Simulation summary

RuIrCu2Zn4 (P4/mmm); r²SCAN; shear modulus: 45 GPa; Young's modulus: 125 GPa